DFT (PBEsol) gives PdPtAgIn [I4/mmm] a density of states within about 0.2 eV of the Fermi level of 0.294 states/eV per atom, a shear modulus (Hill average) of 44.92 GPa, a Young's modulus (Hill average) of 123.3 GPa, an elastic constant C11 of 218.0 GPa, an elastic constant C12 of 109.3 GPa and an elastic constant C13 of 153.0 GPa.

N12 gives Hf2Sn [I4/mmm, #139] a lowest optical phonon at the zone centre (negative if imaginary) of 148.1 cm⁻¹.